DFT results

Cd3Zn3S2Se4 [P3m1, no. 156] by r²SCAN+D3(BJ)-ATM (remark: without LO-TO splitting) → highest Γ-point phonon frequency 325 cm⁻¹
Ac4N2S3 [C2/m, no. 12] by TASK → directionally averaged hole effective mass (harmonic mean) 1.219 m0
In4AlN5 [R3m] by hybrid DFT (HSE06) → calculated bandgap energy 0.97 eV
PtPd2 [Cmcm, no. 63], -1.5% uniaxial strain along [001] by DFT (r2SCAN) (remark: without LO-TO splitting) → highest Γ-point phonon frequency 216 cm⁻¹
Si2Te5 [C2/m] by WC (remark: doubtful: it includes the strain energy of another functional's geometry) → ΔHf 0.14 eV per atom
CdYZn4 [P6/mmm, no. 191] by HISS → lowest zone-centre optic mode frequency (negative when imaginary) 75.64 cm⁻¹
TiWNiAl [F-43m, no. 216] by DFT (PBEsol) → mean density of states in a window of roughly ±0.2 eV centred on EF 1.233 states/eV per atom, average Fermi velocity 2.248 10⁵ m/s, Hill-averaged shear modulus GH 49.61 GPa, aggregate Young's modulus Y (VRH) 136.3 GPa, elastic tensor component C11 225.5 GPa, elastic tensor component C12 157.0 GPa
ordered CaPd2Si0.5Ge0.5P [Amm2, no. 38] by SevenNet-0 (machine-learned potential) → Hill-averaged shear modulus GH 21.96 GPa, aggregate Young's modulus Y (VRH) 61.19 GPa, isotropic Poisson ratio (VRH) 0.393, polycrystalline longitudinal sound velocity 4.466 km s⁻¹, polycrystalline shear wave velocity 1.873 km s⁻¹, θD^el 241.8 K
Cd7S2Se2Te3 [R3m, no. 160] by hybrid DFT (HSE06) → average volume per atom 30.5 Å³/atom
Sb4O7 [P-1, no. 2], on the lattice of Bi4O7 by DFT (r2SCAN) → lowest zone-centre optic mode frequency (negative when imaginary) -37.31 cm⁻¹, average electronic part of the relative permittivity 4.824, n_avg (long-wavelength limit, mean over directions) 2.196
Mg3Ca [Fm-3m] by HSEsol (remark: doubtful: the k-mesh, or the interpolation on it, may be too coarse) → mean density of states in a window of roughly ±0.2 eV centred on EF 0.466 states/eV per atom, average Fermi velocity 7.756 10⁵ m/s
YZrZn6 [P-6m2, no. 187] by DFT (r2SCAN) → lattice parameter along the a axis 6.029 Å, lattice parameter c 4.330 Å, mass density 6.974 g/cm³, average nearest-neighbor distance 2.733 Å
NaSrInF6 [P312, no. 149], at 10 GPa by rMS-RPBEl → calculated bandgap energy 6.37 eV
ordered GeS0.75Te0.25 [C2/m, no. 12] by DFT (r2SCAN) → ΔHf -0.08 eV per atom
MnSF [P3m1, no. 156] by r²SCAN+SOC (remark: not the ground state) → mean density of states in a window of roughly ±0.2 eV centred on EF 0.385 states/eV per atom, maximum local spin moment 4.041 Bohr magnetons, maximum absolute local orbital moment 0.003 Bohr magnetons
LuScAs2O8 [I-4m2, no. 119], +4.5% shear strain between [001] and [100] by DFT (r2SCAN) → lowest zone-centre optic mode frequency (negative when imaginary) 90.04 cm⁻¹, average electronic part of the relative permittivity 3.645, n_avg (long-wavelength limit, mean over directions) 1.909